Simulation summary

Task: estimate the PBEsol result for Y6In3O2 (I4/mmm).
Answer: DOS within ~0.4 eV of EF 0.543 states/eV per atom, Hill shear modulus 32.04 GPa, isotropic Young's modulus in the Voigt–Reuss–Hill (VRH) scheme 83.64 GPa, c11 115.2 GPa, c12 56.39 GPa and c13 48.74 GPa

Task: estimate the r2SCAN result for Zn5S3Se2 (Immm).
Answer: mean atomic volume 17.2 A^3/atom

Q: What does r2SCAN give for intermetallic Zr₃FeCu(100) (C2/m) (slab thickness = 7.8 Å)?
A: The DOS within ~0.2 eV of EF is 1.000 states/eV per atom.

Task: estimate the r2SCAN+D3(BJ) result for Au3InGaSb (P21/m).
Answer: theoretical Eg 0.00 eV

Task: estimate the r2SCAN result for Cu substituting for Cd in CdZn3S2Se2 (Cm) (1 in 4).
Answer: substitutional energy 1.58 eV

Q: What does r2SCAN give for a neutral N interstitial in TaNb7 (I4/mmm) (32-atom cell, Ta-rich)?
A: The E_form is -2.70 eV.

Q: What does r2SCAN+SOC give for the (110) face of yttrium scandium sulfide Y₄ScS₄ (I4/m) (slab thickness = 11.9 Å)?
A: The DOS within ~0.2 eV of EF is 0.680 states/eV per atom.

Task: estimate the LDA result for In5N2PAs2 (Imm2).
Answer: DOS within ~0.4 eV of EF 0.054 states/eV per atom

Task: estimate the optB88-vdW result for the tantalum tungsten molybdenum selenide Ta₂WMoSe₈ (P1) (remark: doubtful: the cells may differ in a second way, such as a distortion that only some of them made, so their differences needn't come from the stated change).
Answer: DOS within ~0.4 eV of EF 0.510 states/eV per atom

Q: What does HSE06 give for the point defect Sc_{Ti} in intermetallic TiTa₂W₅ (I4/mmm) (1/4 substitution)?
A: The substitutional energy is 1.48 eV.

Task: estimate the r2SCAN result for the yttrium gold copper silicide Y₂AuCuSi₂ (P6̄m2).
Answer: formation energy from the elements -0.82 eV per atom

Task: estimate the r2SCAN+rVV10 result for the (010) face of tantalum nickel germanide Ta₂NiGe (P2₁/m) (slab thickness = 5.4 Å).
Answer: VBM depth below vacuum 4.35 eV

Q: What does r2SCAN give for the point defect Cr_{V} in intermetallic Nb₇V (I4/mmm) (1/4 substitution)?
A: The length of lattice vector a is 4.616 Å, the c lattice constant is 13.06 Å, the average bond length at the dopant site (8 nearest neighbors) is 2.775 Å and the ΔV/V (per-atom volumes) is -0.404 %.

Q: What does HSE06 give for the (110) surface of Rh2NiAl (Fm-3m) (8.3 Å film) (remark: doubtful: it includes the strain energy of another functional's geometry)?
A: The surface energy σ is 1.84 J/m2.

Q: What does r2SCAN+D3(BJ)-ATM give for the point defect Oᵢ[0] in titanium silicide Ti₃Si₂ (P4/mbm) (Ti-rich environment, 30 atoms per supercell)?
A: The E_form is -4.47 eV.

Task: estimate the PBEsol result for the (001) face of sodium indium sulfide Na₅InS₄ (P2₁/m) (slab thickness = 15.6 Å).
Answer: electron affinity (EA) 2.00 eV

Q: What does SCAN+rVV10 give for intermetallic W₂Ru₅Ir (I4/mmm)?
A: The DOS within ~0.4 eV of EF is 0.727 states/eV per atom.

Task: estimate the MVS result for the (110) surface of TiPdAu (I4mm) (9.4 Å film).
Answer: vacuum work function 4.56 eV

Task: estimate the optPBE-vdW result for the aluminum lead bromide Al₂PbBr₆ (R3).
Answer: mean atomic volume 34.9 A^3/atom

Q: What does HISS give for the (112̄0) face of barium calcium sulfide BaCaS₂ (P6₃/mmc) (slab thickness = 8.3 Å)?
A: The theoretical Eg is 3.45 eV.

Task: estimate the r2SCAN+rVV10 result for the point defect In_{Cd} in lead cadmium iodide PbCdI₄ (C2/m) (1/6 substitution) (remark: doubtful).
Answer: net spin magnetization integrated over the cell 0.500 Bohr magnetons and maximum spin magnetic moment on a single atom 0.176 Bohr magnetons

Task: estimate the r2SCAN+SOC result for the (001) surface of Ba2TaS2Se2 (I4/mmm) (16.1 Å film).
Answer: vacuum work function 3.19 eV

Task: estimate the LDA result for the (112̄0) face of potassium zinc phosphide KZnP (P6̄m2) (slab thickness = 10.1 Å).
Answer: VBM depth below vacuum 3.68 eV

Task: estimate the AM05 result for a neutral Cl interstitial in CsCaMnCl6 (C2) (27-atom cell, from the pure elements) (remark: doubtful: it includes the strain energy of another functional's geometry).
Answer: E_form -0.58 eV